According to rev-vdW-DF2, the band of the C-C stretch of CH bonded to two C and Zr (the lower in wavenumber of 2 such; one mode per cell) at the reacting site after the step O-SiMe3* + ZrCp(NMe2)3 → O-Zr(C5H5)(NMe2)2* + SiMe3(NMe2) (earlier: SiMe3(NMe2) binds at O-H and loses NMe2 as HNMe2) on α-cristobalite SiO2(101) with a single-silanol density of 4.9 nm⁻² (1.6 nm² supercell) (remark: such values missed their lab check in r2SCAN+rVV10; the product may have lower forms) has a harmonic wavenumber of 1125 cm-1.

At the r²SCAN+rVV10 level, the band of the antisymmetric deformation of CH3 bonded to C (mixed with the bend of CH bonded to two C and Ru; 3 modes per cell) at the reacting site after the step N-H* + Ru(EtCp)(dmpd) → N-Ru(EtCp)* + Hdmpd (dmpd = 2,4-dimethylpentadienyl) on β-Si3N4(0001) covered with NH2 (6.0 nm⁻²) and NH (6.0 nm⁻²) (1.5 nm² supercell) (remark: such values missed their lab check in r2SCAN+rVV10; the product may have lower forms) shows a harmonic wavenumber (intensity-weighted mean) of 1485 cm-1 and a harmonic wavenumber with D in place of H of 1205 cm-1.